Simulation summary

1. Ga4NiSr2Zn3 (P-4m2): r²SCAN Ga 4p orbital occupancy per atom 2.9, occupied Ga 4p band centre relative to E_F -2.50 eV
2. Cu2HgS2SnTe2 (C2): r²SCAN+rVV10 stiffness matrix element C44 28.8 GPa, stiffness matrix element C55 20.0 GPa, stiffness matrix element C66 31.8 GPa, stiffness matrix element C15 -8.0 GPa, stiffness matrix element C25 1.7 GPa, stiffness matrix element C35 7.5 GPa
3. Y2CoCuAl4 (Amm2): r²SCAN average atomic basin volume of yttrium from Bader analysis 16.2 Å^3, average atomic basin volume of cobalt from Bader analysis 28.1 Å^3, average atomic basin volume of copper from Bader analysis 25.8 Å^3, average atomic basin volume of aluminum from Bader analysis 14.3 Å^3
4. Cu2NiZn5 (I4/mmm): r²SCAN density of states at the Fermi level 0.30 per eV per atom
5. Bi2Ca2O7 (Imma): r²SCAN DOS effective mass m_d* of the conduction band 0.30 m_e, effective DOS N_c (T = 300 K) 4e+18 cm⁻³, energy distance from the lowest conduction band to the next 2.34 eV, m_h* 3.3 m_e, hole DOS effective mass 7.8 m_e, N_V (300 K) 5.4e+20 cm⁻³
6. PbPo3Sn2 (Immm): r²SCAN+rVV10 enthalpy of formation -0.2 eV per atom
7. CrNbN (P4/nmm): r²SCAN Cr 3d orbital occupancy per atom 5.0, occupied Cr 3d band centre relative to E_F -2.37 eV, Nb 4d orbital occupancy per atom 3.6, occupied Nb 4d band centre relative to E_F -4.06 eV, N 2p orbital occupancy per atom 4.1, occupied N 2p band centre relative to E_F -5.95 eV
8. Pd(NO3)2 (P21/c): r²SCAN+rVV10 CBM effective mass 12.00 m_e
9. PrZn2 (Imma): r²SCAN volume 22 Å3/atom
10. Ga2Ir4MgNi (P4/mmm): r²SCAN volume 14 Å3/atom
11. La3O3S (R-3): r²SCAN electron effective mass in the ab plane 0.99 m_e, conduction-band effective mass along c 1.3 m_e
12. Hf4FeAl (P4/mcc): r²SCAN unscreened intraband plasma energy 2.55 eV, lowest bare plasma energy over all polarisations 2.17 eV, lowest plasmon energy 15.97 eV, Q_LSP (−ε′/ε″) at 633 nm 0.04, absorptance averaged over the solar spectrum in the opaque limit 44 %, T_lum (film thickness 10 nm) 29 %